Calculated properties

AlN, Ni_i defect, charge state +1, 1 unpaired electron by PBEsol (remark: sensitive to a small gap between the defect's levels) → Ni–N bond-stretching force constant (2 nearest N neighbours) 9.2 eV/Å², Ni–N stretching force constant for the 3rd nearest N atom 8.8 eV/Å², bond-stretching force constant k between Ni and its nearest Al neighbor 8.0 eV/Å², k_stretch(Ni–Al) for the 2nd–3rd closest Al atoms to Ni 5.7 eV/Å², Ni–Al stretching force constant for the 4th to 5th nearest Al atoms 6.4 eV/Å², spring constant along the line from nickel to the 6th closest aluminum atom 5.1 eV/Å²